Calculations on the band of the C-H stretch of CH2 bonded to C and N (mixed with the antisymmetric C-H stretch of CH3 bonded to C; the higher in wavenumber of 2 such; one mode per cell) at the reacting site after the step N-H* + Hf(NEtMe)4 → N-Hf(NEtMe)3* + HNEtMe on α-cristobalite SiO$_{2}$(101) with a surface NH$_{2}$ density of 4.9 nm⁻² (lateral cell size 1.6 nm²) with DFT (PBEsol) (remark: not checked against measurements; one of several forms of this termination; the product may have lower forms; rough, from few k-points) yield a sum of the two in-plane components of the infrared intensity per cell of 33 km/mol. With DFT (PBEsol), we obtain for the band of the Si-B stretch of BH2 bonded to two Si (mixed with the motion of the slab's own bonds; the lower in wavenumber of 2 such; one mode per cell) at the reacting site after the step BH3(g) + H* → BH2* + H2(g) (at a surface Si atom) on H-passivated Si(001)-2×1 (lateral cell size 2.4 nm²) (remark: not checked against measurements; the product may have lower forms) an absolute IR intensity A per cell (E-field perpendicular to the surface) of 1.3 km/mol.